DFT results

DFT-r2SCAN gives an O atom (bonded to 4 In; 3.99 Å from the defect) at interstitial H (charge -1; as H on metal; nearest metals Zn at 1.8 Å, In at 2.0 Å, In at 2.1 Å, Zn at 3.2 Å and In at 3.3 Å) in a-InGaZnO (In:Ga:Zn = 10:1:1) (remark: not checked against measurements; a learned potential made the glass; usually not the lowest form at this charge; without the cell's charged background, about 0.2 eV higher per unit of positive charge; with the core hole its sign may differ) an O 1s binding energy shift in the initial-state approximation, relative to the O mean in the pristine film of 0.16 eV and an O 1s binding energy shift in the initial-state approximation, relative to the same atom without the defect of -0.15 eV.